P in place of one Si atom 0.7 Å below the Si/Ti-terminated TiSi(210) surface, axes b < c < a
functional: rev-vdW-DF2
signed vertical distance of P above the clean slab's top atoms: -0.70 Å
off-site displacement of P: 0.04 Å
r(P–nearest Si): 2.40 Å
r(P–nearest Ti): 2.47 Å
atoms-in-molecules (AIM) charge of phosphorus: -1.45 e
maximal displacement magnitude among host atoms: 0.07 Å